* aluminum atom replacing rhodium at the Σ3 [1-10](112) symmetric tilt grain boundary in RhAl of CsCl type, ground-state site, a single antisite atom per 0.87 nm²: r2SCAN meta-GGA nearest-neighbor Al-Rh distance from the antisite atom 2.47 Å, distance from the Al antisite atom to the nearest other Al atom 2.65 Å, Al-antisite Bader charge 1.18 e, volume of the Voronoi polyhedron around the Al antisite atom 14.4 Å^3